{"formula": "SrV2O5", "sg": "C2/c, #15", "xc": "r2SCAN+U", "remark": "the magnetic order is undecided", "net moment [μB/atom]": 0.25}